Computed values

compound  case  functional  remark  oxygen-hydrogen bond length, charge state 0 [Å]  harmonic-approximation O-H stretch wavenumber ν̃ at q = 0 [1/cm]  anharmonic ν̃(O–H) stretch, charge state 0 [1/cm]  harmonic vibrational frequency of the O-D stretch, charge 0 [1/cm]  anharmonic ν(O-D), q = 0 [1/cm]
Ga dangling bond (backed by three N) with added OH near the interface of SiO2 on GaN(1-100)  0.6 Å into the GaN from interface 1  DFT (r2SCAN)  one site in one model; the passivant also bonds to other atoms; its depth differs with its charge; this method missed its lab check  0.985  3378  3114  2459  2320